ZrTaC2 (space group R-3m), +3.6% shear strain between [0001] and [1-100]; PBEsol; density of states within about 0.2 eV of the Fermi level 0.292 states/eV per atom; mean Fermi velocity 7.091 10⁵ m/s
K2ZnH2Br2 (space group P4/mmm); AM05+U; hole mass (harmonic mean over directions) 0.815 m_e
AuCuBr2 (space group P3m1); PET-OMat-S (machine-learned potential); lowest optical phonon at the zone centre (negative if imaginary) -34.44 cm⁻¹
Mg2SbI (space group R3m); SevenNet-l3i5+D3(BJ) (machine-learned potential); elastic constant C44 8.01 GPa